{"compound": "Sn2SiGe5C2", "space_group": "Cm", "method": "DFT-r2SCAN", "⟨dNN⟩ for Si [Å]": 2.351, "⟨dNN⟩ for Ge [Å]": 2.181}
{"compound": "Sn3Si2CGe4", "space_group": "C2", "method": "DFT-r2SCAN", "⟨dNN⟩ for Si [Å]": 1.918, "⟨dNN⟩ for Sn [Å]": 2.385}